Formula, Space group, Case, Functional, Remark, Substitution energy [eV]
Au5Ag4 intermetallic, I4/mmm, "mercury at the gold position (next to 4 Ag and 8 Au), substituted fraction x = 1/15", PBEsol, doubtful, 0.2